Computed values

According to r²SCAN, P at the Cu/TiN coincidence phase boundary with (111) planes facing each other and N-terminated TiN (substituting for Cu 0.8 Å from the interface plane, one solute atom per 0.66 nm², matched at 4:3 surface cells, rotated by 30°, TiN strained by -2.4% and -2.4%) (remark: not checked against measurements; an idealized interface, with no sites tried inside the TiN) has an E_seg vs. substitutional solute in bulk Cu (E_seg < 0: segregation favored) of 0.55 eV.

According to r²SCAN, the fcc Cu Σ13 (510)[001] symmetric tilt grain boundary containing Mg (Cu-site substitution, d = 1.9 Å from the GB plane, GB area per solute 0.98 nm²) (remark: this method missed its lab check) has an E_seg vs. substitutional solute in bulk Cu (E_seg < 0: segregation favored) of -0.20 eV.

According to r²SCAN, interfacial Zr in the Cu(111)/Si3N4(0001) coincidence interface (beta polymorph of Si3N4) (solute replacing the most open Cu atom, one per 0.50 nm², 9:1 surface-cell coincidence, 0° rotation, strain on Si3N4 -0.3% and -0.3%) (remark: not checked against measurements; an idealized interface, with no sites tried inside the Si3N4; the solute relaxes over 1 Å off that site) has an E_seg vs. substitutional solute in bulk Cu (E_seg < 0: segregation favored) of -1.07 eV.

At the r²SCAN level, phosphorus at the coincidence-lattice interface of copper (111) with the tantalum-terminated (0001) face of WC-type TaN (solute replacing the most open Cu atom, one per 0.66 nm², 4:3 surface-cell coincidence, 30° rotation, strain on TaN -0.6% and -0.6%) (remark: not checked against measurements; an idealized interface, with no sites tried inside the TaN) shows an E_seg vs. substitutional solute in bulk Cu (E_seg < 0: segregation favored) of -0.68 eV.

According to r²SCAN, Ti at the Cu/α-Al2O3 coincidence phase boundary, (111) plane of Cu against the O-terminated (0001) plane of α-Al2O3 (A = 0.72 nm² per solute, coincidence lattice of 13:4 surface meshes, azimuthal rotation 13.9°, Al2O3 strained by -4.2% and -4.2%) (remark: not checked against measurements; an idealized interface, with no sites tried inside the Al2O3; a lower, rearranged form isn't counted; the host has moments that may be an artifact) has a solute segregation energy to the lowest-energy site from a substitutional site in bulk Cu (negative if bound) of -5.68 eV.

At the r²SCAN level, interfacial Zr in the coincidence cell of Cu(111) on Ta-terminated trigonal Ta2N(0001) (on the most strongly compressed Cu site, 0.72 nm²/solute, 13:9 matched surface cells, rotated 13.9°, Ta2N strained by -1.2%/-1.2%) (remark: not checked against measurements; an idealized interface, with no sites tried inside the Ta2N) shows an E_seg vs. substitutional solute in bulk Cu (E_seg < 0: segregation favored) of 0.20 eV.